Computed values

Compound, Symmetry, Functional, Result
V₂Ni₄Pt₃, P1̄, r²SCAN, EFG Vzz (V) 1.38 ×10²¹ V/m²; quadrupole asymmetry parameter for vanadium 0.75; absolute value of the nuclear quadrupole coupling constant of vanadium 1.73 MHz; frequency of the uppermost V NQR line 0.350 MHz
KMgFe₂Cl₈, C2/m, r2SCAN+U+rVV10, EFG Vzz (K) -1.68 ×10²¹ V/m²; quadrupole asymmetry parameter for potassium 0.13; absolute value of the nuclear quadrupole coupling constant of potassium 2.45 MHz; frequency of the uppermost K NQR line 1.23 MHz; EFG Vzz (Mg) -0.43 ×10²¹ V/m²; quadrupole asymmetry parameter for magnesium 0.06
CrSeS, P2₁/m, r2SCAN+rVV10, EFG Vzz (Cr) -0.80 ×10²¹ V/m²; quadrupole asymmetry parameter for chromium 0.17; absolute value of the nuclear quadrupole coupling constant of chromium 2.91 MHz; frequency of the uppermost Cr NQR line 1.46 MHz; EFG Vzz (Se) -5.56 ×10²¹ V/m²; quadrupole asymmetry parameter for selenium 0.43
Mg6NbGa12, R-3, r²SCAN, EFG Vzz (Mg) 0.34 ×10²¹ V/m²; quadrupole asymmetry parameter for magnesium 0.84; absolute value of the nuclear quadrupole coupling constant of magnesium 1.63 MHz; frequency of the uppermost Mg NQR line 0.443 MHz; EFG Vzz (Nb) -2.02 ×10²¹ V/m²; quadrupole asymmetry parameter for niobium 0.00
Na₂VO₂(PO₄), P2₁/c, r²SCAN, EFG Vzz (V) -6.53 ×10²¹ V/m²; quadrupole asymmetry parameter for vanadium 0.55; absolute value of the nuclear quadrupole coupling constant of vanadium 8.21 MHz; frequency of the uppermost V NQR line 1.70 MHz; EFG Vzz (P) -3.22 ×10²¹ V/m²; quadrupole asymmetry parameter for phosphorus 0.55
PdSbO4, Cmmm, r²SCAN, EFG Vzz (Sb) 12.8 ×10²¹ V/m²; quadrupole asymmetry parameter for antimony 0.85; absolute value of the nuclear quadrupole coupling constant of antimony 168 MHz; frequency of the uppermost Sb NQR line 45.7 MHz
V₂WRh₉, R3̄m, r²SCAN, EFG Vzz (V) -1.23 ×10²¹ V/m²; quadrupole asymmetry parameter for vanadium 0.00; absolute value of the nuclear quadrupole coupling constant of vanadium 1.55 MHz; frequency of the uppermost V NQR line 0.332 MHz; EFG Vzz (W) -5.10 ×10²¹ V/m²; quadrupole asymmetry parameter for tungsten 0.00
MgFe₄Rh₅, P4/mmm, r²SCAN, EFG Vzz (Mg) -0.03 ×10²¹ V/m²